Task: estimate the PBEsol result for Zn substituting for Sn in Sr3In2Sn2 [Immm] (1 in 10) (remark: doubtful: it relaxed to a cell whose proportions differ from the given one's by over 8%).
Answer: density of states within about 0.4 eV of the Fermi level 0.432 states/eV per atom

Q: What does AM05 give for a neutral B interstitial in Zr4NbCN4 [R-3m] (30-atom cell)?
A: The density of states within about 0.4 eV of the Fermi level is 0.319 states/eV per atom.

Task: estimate the r2SCAN+rVV10 result for Fe2Te [P-3m1] (remark: doubtful).
Answer: elastic constant C44 12.02 GPa, orbital moment of the most magnetic element 0.071 μB and Poisson's ratio (Hill average) 0.264

Task: estimate the HSE03 result for a (001) film of TaPt2 (about 8 Å thick ({11-20} on the underlying hexagonal axes), with Nb for the outermost Ta).
Answer: work function 3.87 eV

Q: What does HLE17 give for the (110) surface of HfZrRuRh [F-43m] (4.6 Å film)?
A: The theoretical band gap is 0.00 eV.

Q: What does HSE06 give for K2HfH6 [P-62m] (remark: doubtful: it includes the strain energy of another functional's geometry)?
A: The formation energy is -0.39 eV/atom.

Q: What does PBEsol give for LaAgF4 [P4/mmm]?
A: The shear modulus (Hill average) is 21.28 GPa, the Young's modulus (Hill average) is 58.22 GPa, the elastic constant C11 is 138.9 GPa, the elastic constant C12 is 64.20 GPa and the elastic constant C13 is 46.23 GPa.

Task: estimate the r²SCAN result for a V(O)[0] center in Y2LuAlO6 [R-3] (supercell of 30 atoms).
Answer: largest shift of a host atom 0.080 Å

Q: What does HSE06 give for PdNi2Si4 [R-3m]?
A: The density of states within about 0.2 eV of the Fermi level is 0.216 states/eV per atom.

Task: estimate the r²SCAN result for a Sc(Cr) center in Ba2CrNbO6 [Fm-3m] (1 out of 4) (remark: not the ground state).
Answer: lattice constant a 8.102 Å, mean distance from the doped site to its 6 nearest neighbours 2.082 Å and change in volume per atom 1.819 %

Q: What does PET-OMat-S (machine-learned potential) give for MgAgBi [F-43m] (remark: without LO-TO splitting)?
A: The highest zone-center phonon frequency is 148 cm-1.

Task: estimate the N12 result for SrRh2As2 [P21/c] (remark: doubtful: it includes the strain energy of another functional's geometry).
Answer: formation energy -0.77 eV/atom